flat-held layered hexagonal Al<sub>0.75</sub>Sc<sub>0.25</sub>N containing P substituents on 4.17% of anion sites, zero stress, one Al<sub>36</sub>Sc<sub>12</sub>P<sub>2</sub>N<sub>46</sub> special quasirandom structure (SQS) by r2SCAN+rVV10 → effective coordination number of Al 4.3, mean bond length of Al 1.964 Å, effective coordination number of Sc 4.7, mean bond length of Sc 2.121 Å, effective coordination number of N 4.4, mean bond length of N 1.992 Å
zinc blende Al<sub>0.67</sub>Sc<sub>0.33</sub>N:As with As on 2.08% of anion sites, zero stress, one Al<sub>32</sub>Sc<sub>16</sub>N<sub>47</sub>As special quasirandom structure (SQS) by r2SCAN+rVV10 → effective coordination number of Al 3.9, mean bond length of Al 1.912 Å, effective coordination number of Sc 4.0, mean bond length of Sc 2.081 Å, effective coordination number of N 3.8, mean bond length of N 1.951 Å
layered hexagonal AlN co-doped with 12.5 cat% In and 12.5 cat% Y, held flat, zero stress, one Al<sub>36</sub>In<sub>6</sub>Y<sub>6</sub>N<sub>48</sub> special quasirandom structure (SQS) by r2SCAN+rVV10 → effective coordination number of Al 4.2, mean bond length of Al 1.959 Å, effective coordination number of Y 4.7, mean bond length of Y 2.228 Å, effective coordination number of In 4.8, mean bond length of In 2.170 Å
flat-held layered hexagonal Al<sub>0.67</sub>Sc<sub>0.33</sub>N containing As substituents on 8.33% of anion sites, zero stress, one Al<sub>32</sub>Sc<sub>16</sub>N<sub>44</sub>As<sub>4</sub> special quasirandom structure (SQS) by r2SCAN+rVV10 → effective coordination number of Al 4.0, mean bond length of Al 1.967 Å, effective coordination number of Sc 4.5, mean bond length of Sc 2.156 Å, effective coordination number of N 4.2, mean bond length of N 2.006 Å
layered hexagonal AlN co-doped with 16.7 cat% Mg and 16.7 cat% Ti, held flat, +2% biaxial strain relative to the wurtzite phase's (0001) plane, one Al<sub>32</sub>Mg<sub>8</sub>Ti<sub>8</sub>N<sub>48</sub> SQS cell by r2SCAN+rVV10 → effective coordination number of Al 4.0, mean bond length of Al 1.893 Å, effective coordination number of Mg 4.5, mean bond length of Mg 2.025 Å, effective coordination number of Ti 4.3, mean bond length of Ti 1.936 Å
zinc blende Al<sub>0.75</sub>Sc<sub>0.25</sub>N:P with P on 2.08% of anion sites, zero stress, one Al<sub>36</sub>Sc<sub>12</sub>PN<sub>47</sub> special quasirandom structure (SQS) by r2SCAN+rVV10 → effective coordination number of Al 3.9, mean bond length of Al 1.909 Å, effective coordination number of Sc 4.0, mean bond length of Sc 2.073 Å, effective coordination number of N 3.8, mean bond length of N 1.935 Å
Al:HfO<sub>2</sub> in the antipolar Pbca phase, 12.5 cation% Al, with compensating V_O on 3.12% of O sites, ε<sub>xx</sub> = ε<sub>yy</sub> = +2% referred to the polar phase's (001) plane, this phase's own lowest-energy orientation, one SQS realization, Hf<sub>28</sub>Al<sub>4</sub>O<sub>62</sub> by r2SCAN+rVV10 → effective coordination number of Al 5.1, mean bond length of Al 1.942 Å, effective coordination number of Hf 6.5, mean bond length of Hf 2.134 Å, effective coordination number of O 3.3, mean bond length of O 2.105 Å
rs-Al<sub>0.67</sub>Sc<sub>0.33</sub>N doped with 4.17 cation% Hf and 4.17 anion% C, zero stress, one Al<sub>30</sub>Sc<sub>16</sub>Hf<sub>2</sub>C<sub>2</sub>N<sub>46</sub> special quasirandom structure (SQS) by r2SCAN+rVV10 → effective coordination number of Al 5.8, mean bond length of Al 2.081 Å, effective coordination number of Sc 5.9, mean bond length of Sc 2.172 Å, effective coordination number of Hf 5.9, mean bond length of Hf 2.159 Å